DFT results

| Formula | Space group | System | observed | Method | Result |
|---|---|---|---|---|---|
| rhombohedral Tl<sub>3</sub>Ag<sub>5</sub>Te<sub>4</sub> | No. 160 | - | - | DFT-PBE | density 7.97 g/cm³; energy relative to the most stable decomposition products 49 meV atom⁻¹; cohesion energy 2.49 eV per atom; density of states at the Fermi energy 0.07 per eV per atom |
| Hf2CoH5 | I4cm | - | - | DFT-r2SCAN | density 10.84 g/cm³; energy relative to the most stable decomposition products 71 meV atom⁻¹; cohesion energy 4.02 eV per atom; density of states at the Fermi energy 0.24 per eV per atom |
| cubic NbCoGa<sub>8</sub> | No. 221 | - | - | DFT-r2SCAN | density 6.32 g/cm³; energy relative to the most stable decomposition products 71 meV atom⁻¹; cohesion energy 3.53 eV per atom; density of states at the Fermi energy 0.21 per eV per atom |
| BiHgO2I | C2/c | - | - | r²SCAN+D4 | density 8.18 g/cm³; energy relative to the most stable decomposition products 31 meV atom⁻¹ |
| orthorhombic Tl<sub>7</sub>Ni<sub>2</sub>F<sub>11</sub> | No. 65 | - | - | r²SCAN+U | density 7.91 g/cm³; energy relative to the most stable decomposition products 61 meV atom⁻¹ |
| 2H-LiTaSe2 | P63/mmc | - | - | DFT-r2SCAN | density 7.97 g/cm³; cohesion energy 4.80 eV per atom |
| monoclinic Sr<sub>2</sub>LuWO<sub>6</sub> | No. 12 | - | - | r²SCAN+U | density 7.65 g/cm³; energy relative to the most stable decomposition products 2 meV atom⁻¹ |
| orthorhombic RbCuSe | No. 51 | - | - | r²SCAN+rVV10 | density 4.39 g/cm³; energy relative to the most stable decomposition products 13 meV atom⁻¹; cohesion energy 3.34 eV per atom |
| Sr2Ag9Zn8 | R-3m | - | - | DFT-r2SCAN | density 7.88 g/cm³; energy relative to the most stable decomposition products 45 meV atom⁻¹; cohesion energy 2.30 eV per atom; density of states at the Fermi energy 0.30 per eV per atom |
| rutile manganese(II) fluoride | - | - | density = 3.98 g/cm³ (single crystal) | r²SCAN+U+rVV10 | density 3.94 g/cm³; energy relative to the most stable decomposition products -210 meV atom⁻¹ |
| rhombohedral Fe<sub>3</sub>V<sub>5</sub>O<sub>12</sub> | No. 146 | - | - | r²SCAN+U | density 5.02 g/cm³; energy relative to the most stable decomposition products 13 meV atom⁻¹ |
| tetragonal LaCoSi | No. 109 | - | - | DFT-PBE | density 6.19 g/cm³; energy relative to the most stable decomposition products 120 meV atom⁻¹; cohesion energy 5.17 eV per atom; density of states at the Fermi energy 0.77 per eV per atom |
| cubic Cs<sub>2</sub>PoBr<sub>6</sub> | No. 225 | - | density = 4.75 g/cm³ (face-centered cubic) | r²SCAN+rVV10 | density 4.82 g/cm³; energy relative to the most stable decomposition products -129 meV atom⁻¹; cohesion energy 2.76 eV per atom |
| orthorhombic Ta<sub>5</sub>Zn<sub>18</sub> | No. 47 | non-spin-polarized | - | DFT-r2SCAN | density 9.93 g/cm³; cohesion energy 2.91 eV per atom; density of states at the Fermi energy 0.334 per eV per atom |
| NaCrTe2 | P-3m1 | - | - | DFT-r2SCAN | density 5.20 g/cm³; cohesion energy 3.04 eV per atom |
| orthorhombic Ta<sub>3</sub>GeC | No. 63 | - | - | DFT-PBE | density 14.13 g/cm³; energy relative to the most stable decomposition products -17 meV atom⁻¹; cohesion energy 7.71 eV per atom; density of states at the Fermi energy 0.39 per eV per atom |